Simulation summary

regular Si-O bond near the interface of HfO2/SiO2 on Si0.75Ge0.25(001) strained to Si, 0.5 Å into the amorphous SiO2 from interface 1, the upper (001) face of Si0.75Ge0.25 against SiO2, total charge 0, reaction: Si-O + H2O → Si-OH + H-O by r2SCAN + harmonic transition-state theory (remark: one path at one site in one model; only H's modes are counted; no tunnelling; not checked against measurements) => kinetic isotope effect on the forward rate, hydrogen over deuterium (at 125 °C) 3.3, kinetic isotope effect on the forward rate, hydrogen over deuterium (at 400 °C) 2.1